Q: What does optB88-vdW give for CaLaRu2Sn2 (P4mm)?
A: The density of states within about 0.4 eV of the Fermi level is 0.606 states/eV per atom.